DFT results

Within r²SCAN+rVV10, an O atom (in C5H5MgO3; bonded to 2 O) of the adsorbed product of the step O-Mg(C5H5)* + O3 → O-Mg(C5H5O3)* (earlier: MgCp2 binds at O-H and loses Cp as CpH) on OH-terminated α-cristobalite SiO2(101) bearing 4.9 single Si–OH groups per square nanometer (adsorbed at a surface density of 0.61 × 10¹⁴ per cm²) (remark: the product may have lower forms) is found to have a shortest bond length O-O of 1.42 Å, a longest bond length O-O of 1.48 Å and a height above the adsorbate-free surface's top heavy atom of 2.6 Å.